DFT results

Ba3Ni2Sn7 in #65 was studied in DFT (r2SCAN), where its product of resistivity and electron mean free path along the least favourable axis equals 41.4 ×10⁻¹⁶ Ω m².

Within r²SCAN+rVV10, KTi3Bi5 in #191 is found to have a product of resistivity and electron mean free path along the least favourable axis of 240 ×10⁻¹⁶ Ω m².

Within DFT (r2SCAN), Ti8MnSn2 in Immm is found to have a product of resistivity and electron mean free path along the least favourable axis of 44.3 ×10⁻¹⁶ Ω m².

Within DFT (r2SCAN), ScHfZr2P4 in #10 is found to have a product of resistivity and electron mean free path along the least favourable axis of 14.0 ×10⁻¹⁶ Ω m².

Mg8Zn2Al in #71 was studied in DFT (r2SCAN), where its product of resistivity and electron mean free path along the least favourable axis equals 15.9 ×10⁻¹⁶ Ω m².

Pd8AgBi2 in #12 was studied in DFT (r2SCAN), where its product of resistivity and electron mean free path along the least favourable axis equals 25.1 ×10⁻¹⁶ Ω m².

Within DFT (r2SCAN), Sc5As2S in #62 is found to have a product of resistivity and electron mean free path along the least favourable axis of 45.8 ×10⁻¹⁶ Ω m².

Within DFT (r2SCAN), Y2Ir2Ge in #15 is found to have a product of resistivity and electron mean free path along the least favourable axis of 27.1 ×10⁻¹⁶ Ω m².

Within DFT (r2SCAN), Mn2CoPd in #123 is found to have a product of resistivity and electron mean free path along the least favourable axis of 18.9 ×10⁻¹⁶ Ω m² and a current spin polarization of 42 %.

Within DFT (r2SCAN), ZrPd2Pt5 in #139 is found to have a product of resistivity and electron mean free path along the least favourable axis of 20.4 ×10⁻¹⁶ Ω m².

Within DFT (r2SCAN), Nb3Mn2Al3 in #71 is found to have a product of resistivity and electron mean free path along the least favourable axis of 36.6 ×10⁻¹⁶ Ω m².

Within DFT (r2SCAN), Mg2PtAu4 in #139 is found to have a product of resistivity and electron mean free path along the least favourable axis of 54.0 ×10⁻¹⁶ Ω m².